DFT results

[r²SCAN (VASP)] silicon (Fd-3m), Si-site Bi at the (111) ISF, q = 0, including its carrier, as in heavily doped material: relaxation volume far from the fault = 13.3 Å³
[DD-r²SCAN] aluminum nitride, tantalum-for-aluminum substitution (Ta_Al), most stable geometry for each charge state (remark: not checked against measurements): relaxation volume in charge state +2 with the Fermi level at the valence band maximum = 6.4 Å³, relaxation volume (charge state +2, electron reservoir at the CBM) = 20.4 Å³, sensitivity of the defect formation energy to biaxial tensile strain in the (001) plane, charge state +2, electron chemical potential at the VBM = 17 meV/%, strain sensitivity of the charged-state formation energy at the VBM, q = +2, uniaxial tensile stress along [100], signed per unit tensile strain = 6 meV/%
[r2SCAN] zinc-blende GaP (F-43m), Cu on Ga's site, in its lowest form at each charge (remark: not checked against measurements): relaxation volume in charge state -1 with the Fermi level at the valence band maximum = -5.8 Å³, relaxation volume (charge state -1, electron reservoir at the CBM) = -2.8 Å³, (dE_f/dε_∥)_min over orientations, (001) biaxial strain, tension positive, q = -1, EF = E_VBM = -24 meV/%, largest (most positive) strain derivative of the formation energy among defect orientations, (001) biaxial tension, charge state -1, Fermi level at the valence band maximum = 67 meV/%, strain sensitivity of the defect formation energy under [110] uniaxial tensile stress, signed minimum over orientations (q = -1, Fermi level at VBM) = -12 meV/%, maximum strain derivative of the defect formation energy over orientations, uniaxial tension along [110], charge state -1, Fermi level at the VBM = 33 meV/%
[PBEsol] ordered Hf0.5Zr0.5O2 (Pc), platinum interstitial defect (Pt_i), ordered alloy, lowest-energy configuration along the migration path (remark: a rival form or path lies close; not checked against measurements): relaxation volume of the defect with charge 0 = 21.5 Å³
[r2SCAN] Zr3Al (Pm-3m), interstitial Zr (remark: a host atom left its site as it relaxed): Ω_rel (supercell size: 216 sites) = 36.3 Å³, d_min(defect–Al) = 3.04 Å
[DD-r²SCAN] gallium(III) nitride, titanium-for-gallium substitution (Ti_Ga), most stable geometry for each charge state (remark: not checked against measurements): relaxation volume in charge state +1 with the Fermi level at the valence band maximum = 1.9 Å³, relaxation volume (charge state +1, electron reservoir at the CBM) = 7.9 Å³, sensitivity of the defect formation energy to biaxial tensile strain in the (001) plane, charge state +1, electron chemical potential at the VBM = -86 meV/%, strain sensitivity of the charged-state formation energy at the VBM, q = +1, uniaxial tensile stress along [100], signed per unit tensile strain = -29 meV/%
[PBEsol] HfO2 (Pca21), interstitial Al, in the lowest form on its migration path (remark: not checked against measurements): relaxation volume in charge state +1 with the Fermi level at the valence band maximum = 10.5 Å³, relaxation volume (charge state +1, electron reservoir at the CBM) = 12.3 Å³
[DD-r²SCAN] monoclinic zirconium dioxide (P21/c), tin-for-zirconium substitution (Sn_Zr), most stable geometry for each charge state (remark: not checked against measurements): relaxation volume in charge state +1 with the Fermi level at the valence band maximum = 0.3 Å³, relaxation volume (charge state +1, electron reservoir at the CBM) = 0.6 Å³
[r2SCAN] cobalt aluminide (Pm-3m), fluorine interstitial migration, highest saddle point along the three-dimensional migration path, F adjacent to 2 Al and 3 Co (remark: run without spin, though r2SCAN would give the crystal moments; rough, from a coarse k-mesh): relaxation volume = 14.2 Å³
[r²SCAN (VASP)] Al (Fm-3m), P on Al's site at the intrinsic stacking fault on (111): relaxation volume far from the fault = -1.8 Å³
[r2SCAN] Al4Ca (I4/mmm), nitrogen interstitial defect (N_i): Ω_rel (supercell size: 180 sites) = 3.9 Å³, d_min(defect–Al) = 1.88 Å
[DD-r²SCAN] MgO (Fm-3m), Sn on Mg's site, in its lowest form at each charge (remark: not checked against measurements): relaxation volume of the defect with charge 0 = 17.2 Å³, dE_f/dε for biaxial strain in the (001) plane, tension positive, q = 0 = -272 meV/%, strain derivative of the defect formation energy under uniaxial tension along [110], charge state 0 = -127 meV/%
[PBEsol] CaF2-type cobalt disilicide, arsenic-for-silicon substitution (As_Si) (remark: not checked against measurements): relaxation volume = 2.7 Å³, slope of the defect formation energy versus biaxial strain in the (001) plane (tensile positive) = -26 meV/%, strain derivative of the defect formation energy under uniaxial tension along [100] = -8 meV/%
[DD-r²SCAN] zinc-blende Si0.5Ge0.5, fluorine interstitial defect adjacent to an oxygen interstitial defect (F_i–O_i), ordered alloy, lowest-energy configuration for each charge state (remark: not checked against measurements): relaxation volume in charge state +1 with the Fermi level at the valence band maximum = 23.0 Å³, relaxation volume (charge state +1, electron reservoir at the CBM) = 20.4 Å³, (dE_f/dε_∥)_min over orientations, (001) biaxial strain, tension positive, q = +1, EF = E_VBM = -168 meV/%, largest (most positive) strain derivative of the formation energy among defect orientations, (001) biaxial tension, charge state +1, Fermi level at the valence band maximum = -148 meV/%, strain sensitivity of the defect formation energy under [110] uniaxial tensile stress, signed minimum over orientations (q = +1, Fermi level at VBM) = -122 meV/%, maximum strain derivative of the defect formation energy over orientations, uniaxial tension along [110], charge state +1, Fermi level at the VBM = -21 meV/%
[r2SCAN] 4H-silicon carbide, carbon on the silicon site adjacent to a fluorine-for-carbon substitution (C_Si–F_C), most stable geometry for each charge state (remark: not checked against measurements): relaxation volume of the defect with charge 0 = -2.2 Å³, dE_f/dε for biaxial strain in the (001) plane, tension positive, q = 0 = 150 meV/%, rate of change of the formation energy with uniaxial-stress tensile strain along [100], q = 0, lowest value over orientations = -33 meV/%, highest slope of formation energy vs. tensile strain among defect orientations, uniaxial stress along [100], charge 0 = 246 meV/%
[DD-r²SCAN] quartz (silicon dioxide) (P3221), boron-for-silicon substitution adjacent to an oxygen vacancy defect (B_Si–Vac_O), most stable geometry for each charge state (remark: the pair may not be bound; not checked against measurements): relaxation volume in charge state -1 with the Fermi level at the valence band maximum = -23.2 Å³, relaxation volume (charge state -1, electron reservoir at the CBM) = -43.9 Å³, sensitivity of the defect formation energy to biaxial tensile strain in the (001) plane, charge state -1, electron chemical potential at the VBM = 77 meV/%, strain sensitivity of the defect formation energy under [100] uniaxial tensile stress, signed minimum over orientations (q = -1, Fermi level at VBM) = 5 meV/%, maximum strain derivative of the defect formation energy over orientations, uniaxial tension along [100], charge state -1, Fermi level at the VBM = 71 meV/%
[r2SCAN] niobium metal, substitutional indium atom (In_Nb) (remark: the same calculation in PBEsol missed its lab check): relaxation volume = 3.1 Å³, slope of the defect formation energy versus biaxial strain in the (110) plane (tensile positive) = -16 meV/%, strain derivative of the defect formation energy under uniaxial tension along [100] = -10 meV/%
[PBEsol] theta-TaN (P-6m2), Zn on Ta's site (remark: not checked against measurements): relaxation volume = -0.4 Å³, m_loc (solute) = 0.0 μB, ΔM_tot (defective minus pristine cell) = 0.0 μB, slope of the defect formation energy versus biaxial strain in the (001) plane (tensile positive) = -47 meV/%, strain derivative of the defect formation energy under uniaxial tension along [100] = -16 meV/%
[r2SCAN] B2 ruthenium aluminide, rhenium-for-aluminum substitution (Re_Al) (remark: not checked against measurements): relaxation volume = 2.4 Å³, slope of the defect formation energy versus biaxial strain in the (001) plane (tensile positive) = -36 meV/%, strain derivative of the defect formation energy under uniaxial tension along [100] = -12 meV/%
[DD-r²SCAN] bixbyite In2O3 (Ia-3), Cl on O's site, in its lowest form at each charge (remark: not checked against measurements): relaxation volume in charge state +1 with the Fermi level at the valence band maximum = 11.8 Å³, relaxation volume (charge state +1, electron reservoir at the CBM) = 17.5 Å³, (dE_f/dε_∥)_min over orientations, (001) biaxial strain, tension positive, q = +1, EF = E_VBM = -162 meV/%, largest (most positive) strain derivative of the formation energy among defect orientations, (001) biaxial tension, charge state +1, Fermi level at the valence band maximum = -100 meV/%, strain sensitivity of the defect formation energy under [110] uniaxial tensile stress, signed minimum over orientations (q = +1, Fermi level at VBM) = -107 meV/%, maximum strain derivative of the defect formation energy over orientations, uniaxial tension along [110], charge state +1, Fermi level at the VBM = 7 meV/%
[DD-r²SCAN] IGZO (P2/m), silver-for-gallium substitution (Ag_Ga), cation-ordered cell, minimum-energy defect configuration for every charge state (remark: not checked against measurements): relaxation volume in charge state +1 with the Fermi level at the valence band maximum = 9.4 Å³, relaxation volume (charge state +1, electron reservoir at the CBM) = 13.1 Å³
[DD-r²SCAN] α-aluminum oxide (R-3c), carbon-for-aluminum substitution (C_Al), most stable geometry for each charge state (remark: not checked against measurements): relaxation volume in charge state +1 with the Fermi level at the valence band maximum = 1.9 Å³, relaxation volume (charge state +1, electron reservoir at the CBM) = 10.0 Å³, sensitivity of the defect formation energy to biaxial tensile strain in the (001) plane, charge state +1, electron chemical potential at the VBM = 145 meV/%, strain sensitivity of the charged-state formation energy at the VBM, q = +1, uniaxial tensile stress along [100], signed per unit tensile strain = 51 meV/%
[DD-r²SCAN] monoclinic gallium(III) oxide, calcium-for-gallium substitution (Ca_Ga), most stable geometry for each charge state (remark: not checked against measurements): relaxation volume of the defect with charge 0 = 13.3 Å³
[r2SCAN] nickel monosilicide (Pnma), hafnium-for-silicon substitution (Hf_Si): Ω_rel (supercell size: 192 sites) = 8.9 Å³, d_min(defect–Ni) = 2.43 Å, Hf defect-atom offset from the site center, Δr = 0.32 Å, Bader charge of the Hf defect atom = 1.67 e
[r²SCAN (VASP)] Al3Sc (Pm-3m), Pd on Al's site at the antiphase boundary on (111), with a shift of 1/2[1-10]: relaxation volume far from the fault = -1.5 Å³
[RPBE] C54 titanium disilicide (Fddd), ruthenium-for-titanium substitution (Ru_Ti) (remark: not checked against measurements): relaxation volume = -5.8 Å³, slope of the defect formation energy versus biaxial strain in the (001) plane (tensile positive) = 82 meV/%, strain derivative of the defect formation energy under uniaxial tension along [100] = 46 meV/%
[r2SCAN] carbon (Fd-3m), sulfur interstitial defect (S_i), minimum-energy geometry along the jump path (remark: this method missed its lab check): relaxation volume of the defect with charge 0 = 17.3 Å³
[DD-r²SCAN] sinoite (disilicon dinitride oxide), oxygen vacancy defect (Vac_O), most stable geometry for each charge state (remark: not checked against measurements): relaxation volume of the defect with charge 0 = -9.2 Å³, dE_f/dε for biaxial strain in the (001) plane, tension positive, q = 0 = 235 meV/%, strain derivative of the defect formation energy under uniaxial tension along [100], charge state 0 = 168 meV/%
[r2SCAN] TiAlN2 (I41/amd), H bound to the Al vacancy, H neighboring 1 N, after a single Ti hop from its own site to one normally held by Al (remark: rough, from a coarse k-mesh): relaxation volume = 0.5 Å³
[r2SCAN] molybdenum disilicide (I4/mmm), tin-for-silicon substitution (Sn_Si): Ω_rel (supercell size: 225 sites) = 9.7 Å³, d_min(defect–Mo) = 2.66 Å, Bader charge of the Sn defect atom = 0.24 e
[DD-r²SCAN] zinc-blende boron nitride, hydrogen interstitial defect adjacent to a hydrogen interstitial defect (H_i–H_i), most stable geometry for each charge state (remark: the pair may not be bound; not checked against measurements): relaxation volume in charge state +2 with the Fermi level at the valence band maximum = 8.1 Å³, relaxation volume (charge state +2, electron reservoir at the CBM) = 9.3 Å³, (dE_f/dε_∥)_min over orientations, (001) biaxial strain, tension positive, q = +2, EF = E_VBM = -334 meV/%, largest (most positive) strain derivative of the formation energy among defect orientations, (001) biaxial tension, charge state +2, Fermi level at the valence band maximum = -304 meV/%, strain sensitivity of the defect formation energy under [110] uniaxial tensile stress, signed minimum over orientations (q = +2, Fermi level at VBM) = -239 meV/%, maximum strain derivative of the defect formation energy over orientations, uniaxial tension along [110], charge state +2, Fermi level at the VBM = -69 meV/%
[r2SCAN] ruthenium metal (P63/mmc), off-center O_Ru (remark: another form has nearly the same energy): Ω_rel (supercell size: 216 sites) = -0.9 Å³, d_min(defect–Ru) = 2.09 Å, O defect-atom offset from the site center, Δr = 0.95 Å, Bader charge of the O defect atom = -0.93 e